When the 96 O atoms in amorphous InGaZnO4 (defect-free, quenched sample 8) is calculated with LAK on r2SCAN geometries (remark: such values missed their lab check; a learned potential made the glass), the overall mean magnitude of the ¹⁷O NMR quadrupolar coupling C_Q is 3.38 MHz, the average absolute ¹⁷O NQCC (C_Q) across the 48 sites bonded to 3 metal cations is 4.29 MHz and the average absolute ¹⁷O NQCC (C_Q) across the 47 sites bonded to 4 metal cations is 2.41 MHz. We ran r2SCAN+rVV10 on a rearranged form of bare C54-TiSi2(001), after adsorbing 23.0 H per nm² (1.57 nm² cell) (remark: a rebuilt layer, which a real surface needn't reach) and found that its mean Bader charge before modification of surface Si bonded to 3 H of the added atoms is -0.59 e, its Q_Bader (mean, after modification) of surface Si bonded to 3 added H is 1.49 e, its mean length of the intact back bonds to Si, Ti before the modification (surface Si bonded to 3 H of the added atoms) is 2.578 Å and its mean length of the intact back bonds to Si, Ti after the modification (surface Si bonded to 3 H of the added atoms) is 2.702 Å. When Cr3Si-type Nb3Rh (structure optimized with r2SCAN) is calculated with r2SCAN + spin-orbit coupling, the ballistic-limit conductance per cross-sectional area, current crossing the (001) plane is 0.480 ×10¹⁵ S/m², the ballistic-limit conductance per cross-sectional area, current crossing the (110) plane is 0.495 ×10¹⁵ S/m² and the ballistic-limit conductance per cross-sectional area, current crossing the (111) plane is 0.520 ×10¹⁵ S/m². When Sr2TiO4 (Ruddlesden-Popper) ((001) layer biaxially strained by -2%, I4/mmm space group) is calculated with DFT-LDA (remark: not checked against measurements), the strain energy E_strain relative to the zero-stress cell is 74.8 meV per formula unit and the ½(σ_11 + σ_22) in the film plane (positive when tensile) is -6.9 GPa. We ran CCSD(T)//ωB97X-D3(BJ) on the gas-phase dissociative ionization e⁻ + SiHMe(OEt) → SiHMe + OEt⁺ (rearranged) + 2 e⁻ (remark: not checked against measurements) and found that its 0 K thermochemical threshold energy is 10.09 eV. We ran RPBE on the Σ5 (210)[001] symmetric tilt grain boundary in fcc Ir (remark: not checked against measurements) and found that its ideal work of separation is 4.14 J/m². We ran ωB97M-V//ωB97X-D3(BJ) on the dissociation of an isolated RuF2(CO)4 molecule into RuF(CO)4 and F⁻ upon capture of a free electron (remark: not checked against measurements) and found that its 0 K thermochemical threshold energy is 0.65 eV. We ran ωB97M-V//ωB97X-D3(BJ) on the gas-phase dissociative electron attachment e⁻ + Rh(acac)2 → Rh(acac)⁻ + acac (acac: acetylacetonato) (remark: not checked against measurements; a ground state's spin is unsure; spin-contaminated) and found that its 0 K thermochemical threshold energy is 3.40 eV. When Co-doped Σ7 (0001) twist grain boundary in hcp Ru (replacing the most tightly squeezed ruthenium atom, one solute atom for every 1.33 nm²) is calculated with r2SCAN meta-GGA (remark: this method missed its lab check), the energy of the segregated solute minus that of the solute on a substitutional site in bulk Ru is -0.14 eV. When RuSb [Pnma] ((001) top surface, current in that plane and perpendicular to [010], single crystal with fully diffuse surfaces) is calculated with r2SCAN + a Boltzmann size-effect model (remark: not checked against measurements; its bulk resistivity comes from a calculation that missed its lab check), the film resistivity ρ at t = 5 nm, T = 295 K is 117 μΩ cm, the film resistivity ρ at t = 10 nm, T = 295 K is 106 μΩ cm and the film resistivity ρ at t = 20 nm, T = 295 K is 101 μΩ cm. We ran PBE0-D3(BJ)//ωB97X-D3(BJ) on the gas-phase ion-pair formation e⁻ + MoCl(OEt) → Mo(OEt)⁺ + Cl⁻ + e⁻ (remark: not checked against measurements) and found that its 0 K thermochemical threshold energy is 7.83 eV. When interstitial Ag in alpha-Si3N4 [P31c] is calculated with r2SCAN meta-GGA (remark: the spin is unsure; a lower state may be missing; this charge state isn't settled), the μ_Ag in the PAW sphere at defect charge state q = 0 is 0.31 μB and the μ_Ag in the PAW sphere at defect charge state q = -4 is 0.11 μB. We ran r2SCAN+rVV10 on the reaction MoO2Cl2 → MoO2Cl* + Cl* (dissociative adsorption) on clean (111) surface of Al (periodic surface cell, 1.10 nm²) (remark: a structure isn't fully relaxed) and found that its change in zero-point energy from the separated reactants to the product is 0.00 eV. We ran scalar-relativistic ωB97M-V on an isolated neutral Li–C atom pair (lowest electronic state obtained, classical binary collision, repulsive part of the potential only, energy in the centre-of-mass frame) (remark: not checked against measurements) and found that its σ_m at 100 eV is 0.744 Å², its σ_m at 300 eV is 0.322 Å², its σ_m at 1000 eV is 0.101 Å² and its σ_m at 3000 eV is 0.0259 Å². We ran RPBE on the Σ = 19 (532)[-111] symmetrical tilt GB in fcc Au (remark: not checked against measurements) and found that its ideal work of separation is 0.95 J/m². When Pd3Tl2Se2 [R-3m] (structure optimized with r2SCAN) is calculated with r2SCAN meta-GGA, the ballistic-limit conductance per cross-sectional area, current crossing the (0001) plane is 0.327 ×10¹⁵ S/m², the ballistic-limit conductance per cross-sectional area, current crossing the (10-10) plane is 0.341 ×10¹⁵ S/m², the ballistic-limit conductance per cross-sectional area, current crossing the (11-20) plane is 0.345 ×10¹⁵ S/m² and the ballistic-limit conductance per cross-sectional area, current crossing the (10-11) plane is 0.325 ×10¹⁵ S/m². When the [Al(HO2)3(H2O)3] species in an aqueous medium (octahedral, singlet, ligand bound by 3 O, protonated at O ×3; ligand, in any protonation state: peroxide) is calculated with ωB97M-V/SMD//B3LYP-D4 with 12 explicit outer waters, the net IAO charge on the outer-sphere waters is 0.08 e. When CH3C(CH3)O adsorbed on TiN(100) exposing both N and Ti atoms is calculated with optB88-vdW//rev-vdW-DF2 (remark: the same calculation in rev-vdW-DF2 missed its lab check), the E_ads (negative if bound) is -1.14 eV and the formation energy referenced to gas-phase CH4, H2O and H2 is 1.67 eV. When a H interstitial defect paired with an O interstitial defect in zinc-blende SiGe [F-43m] (ordered alloy, lowest-energy configuration for each charge state) is calculated with r2SCAN meta-GGA (remark: not checked against measurements), the relaxation volume of the defect with charge +1, electron chemical potential at the VBM is 16.8 Å3, the charge-state +1 relaxation volume, Fermi level pinned to the conduction band edge is 14.0 Å3, the lower bound over defect orientations of the formation energy change per unit tensile biaxial strain in the (001) plane, charge +1, Fermi level at VBM is -124 meV/%, the max. slope of formation energy vs. (001) biaxial tensile strain across orientational variants of the defect, q = +1, E_F = VBM is -109 meV/%, the strain derivative of the defect formation energy for uniaxial stress along [110] (tensile strain positive), charge state +1, E_F at the VBM, minimum over defect orientations is -109 meV/% and the max. dE_f/dε over orientations (uniaxial stress ∥ [110], tensile ε > 0, q = +1, E_F = E_VBM) is -4 meV/%. When La2Rh3Si5 [Ibam] (r2SCAN structure, axes c < a < b) is calculated with r2SCAN + spin-orbit coupling, the ballistic-limit conductance per cross-sectional area, current crossing the (001) plane is 0.339 ×10¹⁵ S/m², the ballistic-limit conductance per cross-sectional area, current crossing the (100) plane is 0.229 ×10¹⁵ S/m², the ballistic-limit conductance per cross-sectional area, current crossing the (010) plane is 0.278 ×10¹⁵ S/m², the ballistic-limit conductance per cross-sectional area, current crossing the (110) plane is 0.260 ×10¹⁵ S/m², the ballistic-limit conductance per cross-sectional area, current crossing the (101) plane is 0.313 ×10¹⁵ S/m² and the ballistic-limit conductance per cross-sectional area, current crossing the (011) plane is 0.329 ×10¹⁵ S/m². We ran r2SCAN ΔSCF on interstitial B in C [Fd-3m] (charge +1, atom: B with 3 C at 1.32 to 1.46 Å, part of the defect) (remark: such values missed their lab check, which had only other elements) and found that its B 1s binding energy minus that of boron substituting for carbon in charge state -1 is 3.79 eV, its initial-state contribution to the B 1s core-level shift relative to substitutional B on the C site in charge state -1 is 3.89 eV and its final-state relaxation contribution to the B 1s BE shift (reference: B on the C sublattice at charge -1) is -0.10 eV. We ran r2SCAN+rVV10 on a short-circuited NbN(111)/HfO2(001)/NbN(111) capacitor with a polar Pca2_1 film and N-terminated electrodes (8 cation planes thick, rock-salt NbN strained to fit the film, abrupt single-domain model, polarization counted from cubic fluorite, at the interface that the polarization points away from) (remark: not checked against measurements; an electrode reconstructed; the film reconstructed here) and found that its interfacial separation (outermost film cations to first electrode plane) is 3.33 Å, its rumpling of the electrode's first atomic plane is 2.47 Å, its σ_Bader (electrode half next to the interface) is 2.09 e/nm², its Bader atomic charge averaged over the film's outermost O atoms is -1.31 e and its maximum vertical offset Δz of the film's O from its outermost cations (positive toward the electrode) is 1.49 Å. We ran r2SCAN-D4//ωB97X-D3(BJ) on the dissociative attachment process e + CHF2CF2CHF2 → F + CHF2CFCHF2⁻ in the gas phase (parent molecule: 1,1,2,2,3,3-hexafluoropropane) (remark: not checked against measurements) and found that its 0 K thermochemical threshold energy is 2.96 eV. We ran r2SCAN meta-GGA on a S-for-Al substitution in beta-nickel monoaluminide (remark: not checked against measurements) and found that its one third of the trace of the isotropic elastic dipole tensor, Tr(P)/3 (positive if the defect expands the lattice) is 1.1 eV. When wurtzite Al0.75Sc0.25N with Ga on 8.33% of the cation sites ((0001) film at -3% biaxial strain, one quasi-random Al32Sc12Ga4N48 cell) is calculated with r2SCAN meta-GGA (remark: the same calculation in HSE06 missed its lab check), the theoretical electronic band gap (counting any defect levels) is 4.05 eV. When boron nitride [F-43m] (stretched along [111], otherwise unconstrained) is calculated with r2SCAN meta-GGA, the E_strain at tensile strain ε = 1% is 1.8 meV atom⁻¹, the E_strain at tensile strain ε = 2.5% is 10.7 meV atom⁻¹, the E_strain at tensile strain ε = 5% is 39.9 meV atom⁻¹, the E_strain at tensile strain ε = 7.5% is 82.7 meV atom⁻¹, the E_strain at tensile strain ε = 8.8% is 107.3 meV atom⁻¹ and the E_strain at tensile strain ε = 9.5% is 123.2 meV atom⁻¹. When a N-for-O substitution in quartz (silicon dioxide) [P3_221] is calculated with DD-RSH-CAM, the d_NN(N–Si) at q = +1 is 1.81 Å, the off-center displacement of N (charge state +1) is 0.13 Å, the d_NN(N–Si) at q = 0 is 1.69 Å, the off-center displacement of N (charge state 0) is 0.14 Å, the d_NN(N–Si) at q = -1 is 1.60 Å and the off-center displacement of N (charge state -1) is 0.21 Å. When a Ga atom (bonded to 5 O at 1.84 to 2.13 Å) in amorphous indium gallium oxide with an atomic In:Ga ratio of 1:2 (pristine structure from quench run 1) is calculated with r2SCAN meta-GGA (remark: such values missed their lab check; a learned potential made the glass), the ⁷¹Ga quadrupole coupling C_Q (eQV_zz/h) is -16.4 MHz and the asymmetry parameter η of the electric field gradient tensor is 0.44. When an adlayer of C6H6 on the Si termination of Mo5Si3(110) (cell cross-section 1.68 nm^2) is calculated with rev-vdW-DF2 (remark: not checked against measurements), the average adsorption energy per adsorbate at a coverage of 0.6 nm⁻² (negative if bound) is -0.50 eV, the average adsorption energy per adsorbate at a coverage of 1.2 nm⁻² (negative if bound) is -0.51 eV, the average adsorption energy per adsorbate at a coverage of 1.8 nm⁻² (negative if bound) is -0.52 eV, the average adsorption energy per adsorbate at a coverage of 2.4 nm⁻² (negative if bound) is -0.54 eV, the average adsorption energy per adsorbate at a coverage of 3.0 nm⁻² (negative if bound) is -0.54 eV and the average adsorption energy per adsorbate at a coverage of 3.6 nm⁻² (negative if bound) is -0.52 eV. When Ba3Al5 [P6_3/mmc] (structure optimized with r2SCAN) is calculated with LAK + Boltzmann transport with a constant relaxation time (remark: the same calculation in r2SCAN missed its lab check on Hall coefficients for a constant mean free path; the mean Hall coefficient's sign depends on the scattering that is assumed), the 295 K ordinary Hall coeff. (low field, B along a, − for electrons, + for holes) is 2.35 ×10⁻¹⁰ m³/C, the R_H (ordinary, B → 0, B ∥ c, T = 295 K, negative if electron-like) is -11.2 ×10⁻¹⁰ m³/C and the ordinary R_H at 295 K (low-field limit, directional average, negative if electron-like) is -2.18 ×10⁻¹⁰ m³/C. When an N atom (in C11H24N3Zr; bonded to H, 2 C and Zr) of reacted ZrCp(NMe2)3 (turned into C11H24N3Zr (with H from the slab, on O)) on OH/H-terminated Si(100)-(2×1) (one of each per dimer, all OH on the same side of the dimer row) (adsorption density 0.85 nm⁻²) is calculated with PBEsol ΔSCF on r2SCAN+rVV10 geometries (remark: not checked against measurements; other products may be lower), the N 1s CLS w.r.t. N coordinated to 2 C and 1 Zr in the free CpZr(NMe2)3 molecule is 1.93 eV. We ran r2SCAN-D4//ωB97X-D3(BJ) on the gas-phase dissociative ionization e⁻ + ZnHEt → ZnH⁺ + C2H5 + 2 e⁻ (remark: not checked against measurements) and found that its 0 K thermochemical threshold energy is 10.72 eV.